Crystal  Symmetry  Method  Density of states within about 0.4 eV of the Fermi energy [states/eV per atom]
Co-Ni-Ga compound CoNiGa2  P4mm  vdW-DF  0.526